Simulation summary

Q: What does r²SCAN+rVV10 give for the etch step *RuF3 + *F → RuF4(g) (the Ru is an adatom, and takes F from the terrace) on RuAl(110) with 9.0 F per nm² on its terrace (cell area 1.00 nm²) (remark: other bonds change too; r2SCAN+rVV10's magnetism here may be an artefact; the saddle may be that of another motion)?
A: The Ru-F separation at the saddle point (bond formed in the reaction) is 2.80 angstrom, the r(Ru-F) at the TS, bond broken is 3.87 angstrom and the lower bound on the barrier's imaginary frequency along the reaction coordinate at the transition state is 151 cm-1.